Computed values

Within PBEsol at r2SCAN's lattice, the N_O-Li_Zn associate in InGaZnO4 in No. 10 (Ga and Zn ordered in rows, charge +3, C1 symmetry, local vibrational mode: the highest of 3 found about its light atoms) (remark: its lab check passed, but had no case like this; further local modes may be missing) is found to have a harmonic wavenumber of 1114 cm-1.
Within optB88-vdW//rev-vdW-DF2, the reaction of adsorbed H2 with adsorbed Cl to give adsorbed HCl and adsorbed H on the Al-terminated (100) surface of RuAl (remark: not checked against measurements) is found to have a reaction energy (each species adsorbed separately) of 1.54 eV.
The reaction Ru(chd)(CO)3 → Ru(chd)(CO)2* + CO* (Ru(chd)(CO)3 = tricarbonyl(1,3-cyclohexadiene)ruthenium) at a full inhibitor layer of butanethiol (bound by BuSH → C4H9S* + ½ H2; 5.6 per nm²), less one molecule per cell, on bare TiN(100) (1.78 nm² cell, gas at 10 Pa) was studied in transition-state theory on rev-vdW-DF2//r2SCAN+rVV10 (remark: not checked against measurements; an upper limit; from a constrained structure, not a true saddle; the inhibitors move aside, over an unknown barrier; the reference layer relaxed to a lower form; the true top may be higher; with estimated vibrations), where its Arrhenius activation energy of the reaction from the adsorbed state (250 °C) equals 2.65 eV, its log10 of the rate constant of the reaction from the adsorbed state in s⁻¹ (250 °C) equals -14.2 and its log10 of the reaction probability per collision (250 °C) equals -29.1.
H2O oxidative addition at the (acac)Ir fragment to form (acac)IrH(OH) in the gas phase (acac: acetylacetonate) was studied in transition-state theory with Eckart tunneling on ωB97M-V//ωB97X-D3(BJ) (remark: this method missed its lab check on rates; in ωB97M-V at 300 °C it's limited by collisions, so only an upper bound; overstated, as the saddle lies below the reactants; may be far slower at low pressure), where its log10 of the reaction probability per collision (100 °C, high-pressure limit) equals 0.0, its log10 of the reaction probability per collision (200 °C, high-pressure limit) equals 0.0, its log10 of the reaction probability per collision (300 °C, high-pressure limit) equals 0.0 and its log10 of the reaction probability per collision (400 °C, high-pressure limit) equals -0.2.
the gas-phase reaction MoCl4(PMe3)2 + NH3 → MoCl3(NH2)(PMe3)2 + HCl was studied in ωB97M(2)//PBE0-D3(BJ) (remark: not checked against measurements), where its reaction enthalpy at 298 K equals 41.5 kJ/mol.
In on Hf's site next to a vacancy of O in monoclinic HfO2 in P21/c (on the O site with 3 Hf neighbours at a mean 2.08 Å, net spin 1 μB at charge +2 and 0 μB at charge +1) was studied in DD-r2SCAN, where its mass-weighted displacement ΔQ between the charge states (+2/+1) equals 3.33 amu^½ Å and its largest displacement of an atom between the charge states (+2/+1) equals 0.24 Å.
Within r2SCAN+rVV10, isolated silver atom on a free-standing hexagonal BN monolayer with a single boron vacancy (remark: this method missed its lab check) is found to have a binding energy (at its deepest site, against the free atom, positive if bound) of 3.80 eV, an energy relative to the free atom (at the transition state for passing through) of -2.50 eV, an energy relative to bulk Ag (at its deepest site) of -0.63 eV, an energy relative to bulk Ag (at the transition state for passing through) of 0.66 eV, an energy relative to an adatom on the pristine sheet (at its deepest site) of -3.50 eV and an energy relative to an adatom on the pristine sheet (at the transition state for passing through) of -2.21 eV.
Within rev-vdW-DF2, the decomposition step of surface-bound cyclic CCCHCHCHCH to cyclic CCCCHCHCH plus adsorbed H on Ir(211) is found to have a C-H distance in the transition state (breaking bond) of 1.52 Å, a magnitude of the transition state's imaginary frequency (rigid slab) of 894 cm-1, a net Bader charge on the adsorbate in the transition state of -0.43 e and a zero-point correction to the forward barrier of -0.19 eV.
the gas-phase dissociative ionization e⁻ + MgH(NMe2) → Mg(NMe2) + H⁺ + 2 e⁻ was studied in CCSD(T)//ωB97X-D3(BJ) (remark: not checked against measurements), where its thermochemical threshold energy at 0 K equals 16.57 eV.
Zn-Zr co-doped wurtzite AlN with 8.33% Zn and 8.33% Zr on the cation sites ((0001) film at 0% biaxial strain, one quasi-random Al40Zn4Zr4N48 cell) was studied in r2SCAN+rVV10, where its density equals 3.785 g/cm³, its effective polar phonon frequency (perpendicular to c) equals 628 cm-1 and its effective polar phonon frequency (along c) equals 529 cm-1.
Within r2SCAN-D4//ωB97X-D3(BJ), the reaction CFI2(g) + e⁻ → CFI⁺(g) + I⁻(g) + e⁻ (remark: not checked against measurements) is found to have a thermochemical threshold energy at 0 K of 7.74 eV.
N on Ga's site in wurtzite GaN in P63mc (charge +3, spin 1/2, about Cs symmetry, nucleus: Ga with 4 N at 1.93 to 1.97 Å, 4.96 Å from the atom with the most spin) was studied in DD-PBE0 on HSE06 geometries, where its quadrupole coupling eQVzz/h of ⁶⁹Ga equals 12.1 MHz and its net spin on the atom (in its Voronoi cell) equals 0.000 electrons.
Au substituting for Si at the Σ13 (510)[001] symmetric tilt grain boundary in diamond-cubic Si (substituting for Si 2.8 Å from the boundary plane, charge 0, one solute atom per 1.51 nm²) was studied in DFT-r2SCAN (remark: not checked against measurements), where its segregation energy from a substitutional site in bulk Si (negative if bound) equals -0.45 eV.
the gas-phase dissociative electron attachment e⁻ + SnH3(OiPr) → SnH3⁻ + OiPr was studied in PBE0-D3(BJ)//ωB97X-D3(BJ) (remark: not checked against measurements), where its thermochemical threshold energy at 0 K equals 1.32 eV.
Br-doped 2H-WS2 (P63/mmc) with 2.08% of S sites substituted (7.7×10²⁰ cm⁻³) (bulk layered crystal, periodic array of neutral dopants, at the undoped r2SCAN+rVV10 lattice, no spin-orbit coupling) was studied in r2SCAN on r2SCAN+rVV10 geometries (remark: not checked against measurements; its carriers are neither clearly free nor bound), where its shift of the valence band edge on doping (aligned at the host's cores) equals -0.028 eV, its spectral weight kept by the valence band edge equals 99 %, its share of the valence band edge on Br equals 0.2 %, its shift of the conduction band edge on doping (aligned at the host's cores) equals -0.095 eV, its spectral weight kept by the conduction band edge equals 91 % and its share of the conduction band edge on Br equals 2.0 %.
The reaction Ru(tmm)(CO)3 → Ru(tmm)(CO)2* + CO* (Ru(tmm)(CO)3 = tricarbonyl(trimethylenemethane)ruthenium) at a full inhibitor layer of ethanethiol (bound by EtSH → C2H5S* + ½ H2; 6.1 per nm²), less one molecule per cell, on bare Cu(111) surface (1.48 nm² cell) was studied in rev-vdW-DF2//r2SCAN+rVV10 (remark: not checked against measurements; a surface atom is drawn up, over an unknown barrier; from a constrained structure, not a true saddle), where its transition-state energy (relative to the separated reactants) equals 1.10 eV, its activation barrier (from the adsorbed state) equals 1.54 eV and its shift of the transition-state energy by the inhibitor (inhibited less uninhibited surface, each at its best site) equals 1.17 eV.
Within optB88-vdW//r2SCAN+rVV10, the reaction Mo(cht)(CO)3 → Mo(cht)(CO)2* + CO* (Mo(cht)(CO)3 = tricarbonyl(cycloheptatriene)molybdenum) at a full inhibitor layer of butylphosphonic acid (bound by BuPO3H2 → PC4H10O3* + ½ H2; 5.9 per nm²), less one molecule per cell, on bare Mo(110) surface (1.54 nm² cell) (remark: not checked against measurements; from a constrained structure, not a true saddle; the inhibitors move aside, over an unknown barrier; the reference layer relaxed to a lower form) is found to have a transition-state energy (relative to the separated reactants) of 7.12 eV, an activation barrier (from the adsorbed state) of 7.87 eV and a shift of the transition-state energy by the inhibitor (inhibited less uninhibited surface, each at its best site) of 11.76 eV.
Within r2SCAN+rVV10, the added Al atom (originally bonded to 5 F) carrying 1 py (py = pyridine) on α-AlF3(01-12) carrying one AlF3 adspecies (1.92 nm² cell) (remark: a state may be metastable) is found to have a Bader charge of the Al atom of 2.63 e, a total Bader charge of the ligands of 0.09 e, an outward displacement of the Al atom of -0.49 Å, a length of the Al atom's shortest bond to the surface of 1.83 Å and a number of the Al atom's remaining bonds to the surface of 5.
The reaction [C5H7O2]* + HfCl4 → Cl* + [C5H7O2]HfCl3* at a full inhibitor layer of acetylacetone (enol) (bound by Hacac + OH* → C5H7O2* + H2O; 3.1 per nm²) on amorphous Ta2O5 with 4.7×10¹⁴ OH/cm² (1.27 nm² cell) was studied in ωB97M-V//r2SCAN+rVV10 (remark: not checked against measurements; from a constrained structure, not a true saddle; one patch of a glass that a learned potential made; the slab has a lower form; the top may be a constrained point on the way into the layer), where its transition-state energy (relative to the separated reactants) equals -0.85 eV.
AlCpCl2 adsorbed on Al/Sc-terminated Al3Sc(111) was studied in rev-vdW-DF2 (remark: this method missed its lab check on binding energies; some starts fell apart, so it may be short-lived), where its harmonic free energy of adsorption at 10 Pa (200 °C) equals -0.66 eV, its harmonic free energy of adsorption at 10 Pa (300 °C) equals -0.40 eV and its harmonic free energy of adsorption at 10 Pa (400 °C) equals -0.14 eV.
Mg_Ni in NiAl in No. 221 was studied in DFT-r2SCAN (remark: not checked against measurements), where its solution energy (against bulk Mg and bulk Ni) equals 2.13 eV.
Within rev-vdW-DF2, the W-vacancy defect in a free-standing WSe2 monolayer (2H, tensile strain ε_xx = ε_yy = 2%) (remark: such values missed their lab check) is found to have a transition level above valence band (+1/0) of -0.10 eV, a transition level below conduction band (+1/0) of 1.47 eV, a transition level relative to the vacuum level (+1/0) of -5.51 eV, a transition level above valence band (0/-1) of 0.91 eV, a transition level below conduction band (0/-1) of 0.46 eV and a transition level relative to the vacuum level (0/-1) of -4.50 eV.
Within B2GP-PLYP-D3(BJ)//ωB97X-D3(BJ), electron-impact cracking of AsH2(OH) gas to AsH2⁺ + OH + 2e⁻ (remark: not checked against measurements) is found to have a thermochemical threshold energy at 0 K of 12.58 eV.
The reaction SiH3* + H* → SiH2* + H2(g) (elimination from an adsorbed fragment; the group's H leaves with the other site's H, and its Si atom bonds to that site) at an atom of a step's edge and a top atom bonded to it (Si-SiH3 and C-H) on otherwise H-covered 4H-SiC(000-1) with bilayer steps (2.62 nm² cell) was studied in r2SCAN+rVV10, where its Bader charge of the reacting C atom at the transition state equals -2.64 e and its Bader charge of the reacting Si atom at the transition state equals 2.49 e.
Within ωB97X-D3(BJ), gaseous GaF3(PMe3) (name: trifluoro(trimethylphosphine)gallium) is found to have a Ga-F distance (center to ligand) of 1.773 Å, a Ga-P distance of 2.370 Å, a F-Ga-F angle of 115 degrees, a smallest F-Ga-P angle of 102 degrees and a largest F-Ga-P angle of 105 degrees.
the wet-chemical oxidation of the Ge-Si bond in SiGe (GeH2(SiH3)-SiH3 cluster) by aqueous H2O2 containing H3O⁺ (3 further explicit waters, etchant at 1 mol/L, its parts already together, one-step oxidation) was studied in r2SCAN-D4/SMD//B3LYP-D4 (remark: this method missed its lab check; the change with temperature is unreliable; ωB97M-V's barriers for Ge and SiGe are far above those from measured etch rates), where its log10 of the Eyring rate per bond in s⁻¹ (80 °C, 1 mol/L of preassociated etchant) equals -0.9.
Al(NMe2)3 adsorbed on fluorinated α-Al2O3(0001), with 15.3 bridging F per nm² (coverage 0.73 per nm², intact) was studied in rev-vdW-DF2//r2SCAN+rVV10 (remark: not checked against measurements; counts from the monomer, though the vapour can be largely dimers), where its adsorption energy (negative if bound) equals -0.52 eV.
A C atom (bonded to H, N and 2 C; one of 2 alike) of intact adsorbed SiH3(NiPr2) on O-precovered Ru(0001) (0.25 ML, hcp sites, 2×2) (coverage 0.99 per nm²) was studied in PBEsol ΔSCF on r2SCAN+rVV10 geometries (remark: its lab check passed, but had no case like this; at best metastable, as a reacted form is lower; the hole is probably overscreened in this small cell), where its core-level C 1s binding energy (from the Fermi level, calibrated to one measured line) equals 285.72 eV.
free-standing wz-ZnO(11-20) (bulk space group P6_3mc, thickness of 10 cation layers) (bare) was studied in one-shot HSE06 on r2SCAN+rVV10 orbitals and geometries (remark: not checked against measurements), where its surface energy (mean of both faces) equals 1.0 J/m² and its energy relative to the bulk wurtzite (P63mc) phase equals 188.8 meV per cation.
Within HSE06 on r2SCAN geometries, an O atom (bonded to 3 In at 2.08 to 2.17 Å) in amorphous In-Ga-Zn-O (In:Ga:Zn = 3:1:1) (defect-free, quenched sample 3) (remark: such values missed their lab check; a learned potential made the glass) is found to have a quadrupole coupling C_Q of ¹⁷O of -4.32 MHz.
an isolated pair of neutral Tc and Sn atoms (lowest electronic state found, spin-unrestricted) was studied in scalar-relativistic CCSD(T) (remark: unlike r2SCAN's), where its net number of unpaired spins (1.5 Å apart) equals 1.
barium-doped Hf0.5Zr0.5O2 in the polar Pca2_1 phase, Ba on 3.12% of cation sites with compensating V_O on 1.56% of O sites ((001) film at -3% biaxial strain, one quasi-random Zr16Hf15BaO63 cell, single domain, axis 1 the long one and 3 along the polarization as counted from fluorite) was studied in DFT-r2SCAN (remark: not checked against measurements), where its elastic constant C11 equals 450 GPa, its elastic constant C22 equals 367 GPa, its elastic constant C33 equals 404 GPa, its elastic constant C23 equals 148 GPa, its elastic constant C13 equals 139 GPa and its elastic constant C12 equals 200 GPa.